Calculated properties

crystal & system & method & remark & FS energy referenced to the separated reactants, neutral dangling bond and gas-phase NH$_{3}$ [eV] \\
\hline
a Ga dangling bond (backed by three N) near the interface of HfO2 on GaN(0001) & 0.7 Å into the GaN from interface 1, the Ga face, (0001), of GaN against HfO2, total charge 0, reaction: Ga• + NH3 → Ga-NH2 + H & RPBE & one path at one site in one model; the released atom ends up bonded, not free; the products have a lower arrangement; the end differs between HSE06 and r2SCAN; not checked against measurements & 1.81 \\
SiO$_{2}$/Si$_{0.75}$Ge$_{0.25}$(110) strained to Si & Si dangling bond (backed by three Si, a centre of the Pb family) near the interface, 0.9 Å into the Si0.75Ge0.25 from interface 1, total charge 0, reaction: Si• + NH3 → Si-NH2 + H & LC-ωPBE & one path at one site in one model; the bonds that change differ from those named; the released atom ends up bonded, not free; the products have a lower arrangement; not checked against measurements & 0.88 \\